Calculated properties

chlorine-covered silicon (001)-2×1 surface with its in-plane lattice parameter changed by −3.0%, reaction SiH4(g) + Cl* → H* + SiH3Cl(g) (exchange with a surface group; the two bonds swap partners) at a surface Si atom, 2.22 nm² cell / RPBE//r2SCAN+rVV10 (remark: not checked against measurements) / E_ads before reaction (negative = bound) 0.11 eV / overall reaction energy, from separated reactants to separated products -0.27 eV / reaction energy from separated reactants to adsorbed products, before desorption 1.03 eV